DFT results

compound & space group & system & method & remark & result \\
\hline
TeS & P1, No. 1 & at 1 GPa & DFT (r2SCAN) & doubtful: it relaxed to a cell whose proportions differ from the given one's by over 8% & volume per atom 28.5 Å^3/atom \\
CdZnCo2La2 & P-3m1, No. 164 & - & DFT-PBEsol & - & formation energy -0.01 eV atom⁻¹ \\